Computed values

compound; symmetry; theory; unit-cell parameter a [Å]; lattice parameter b [Å]; lattice parameter c [Å]; ρ [g cm⁻³]; mean nearest-neighbor separation [Å]; minimum first-shell distance around Co [Å]; experiment
cobalt monogermanide (CoGe); No. 62; DFT (r2SCAN); 5.352; 3.146; 6.094; 8.516; 2.324; 2.324; CoGe (Ni3Sn4 type, C2/m): density = 8.24 g/cm³ (pycnometric)